DFT results

α-cristobalite SiO<sub>2</sub>(101) surface with 4.9 single silanol groups per nm², band of the Si-O stretch of OH bonded to Si (mixed with the bend of OH bonded to Si; motion of the slab's own bonds; the 3rd highest in wavenumber of 3 such; one mode per cell) at the reacting site after the step O-HfBr3* + H → O-HfBr2* + HBr (earlier: HfBr4 binds at O-H and loses Br as HBr), lateral cell size 1.6 nm² by rev-vdW-DF2 (remark: not checked against measurements; the product may have lower forms; less sure, as it couples to atoms that were held) -> infrared intensity (per cell, field normal to the surface) 24 km/mol